DFT results

- Hf3TaSe8 [P-3m1], neutral Ta interstitial, 36-atom cell, from the pure elements: SOGGA11 (remark: doubtful: it includes the strain energy of another functional's geometry) formation enthalpy 0.19 eV
- TaPd7 [C2/m], neutral Pd vacancy (next to 12 Pd), 32-atom cell, Pd-rich: GGA-PBEsol formation enthalpy 1.67 eV
- trigonal Ba$_{3}$NiSb$_{2}$O$_{9}$ [P-3m1, trigonal], neutral interstitial Cu ($\mathrm{Cu_{i}}$), 30-atom cell, from the pure elements: GGA-PBEsol formation enthalpy 2.55 eV
- cubic VNi$_{3}$Se$_{4}$ [P-43m, cubic], neutral interstitial N ($\mathrm{N_{i}}$), 32-atom cell, from the pure elements: r²SCAN formation enthalpy 0.99 eV